Within CAM-B3LYP, AuPS2 (#8) is found to have a calculated min. direct gap of 3.624 eV. VPd2Au (#123) (+0.75% uniaxial strain along [100]) was studied in AM05, where its density of electronic states g(E) within roughly 0.2 eV on either side of the Fermi level equals 0.874 states/eV per atom and its Fermi-surface average of vF equals 4.138 10⁵ m/s. Within r2SCAN+D3(BJ), HgBeZn2S2Se2 (#3) (remark: doubtful: it includes the strain energy of another functional's geometry) is found to have a formation energy from the elements of -0.8 eV/atom. aluminium chloride (#167) was studied in PET-OMat-S (machine-learned potential), where its highest phonon frequency at q = 0 for the cell used in the calculation equals 353.2 cm⁻¹.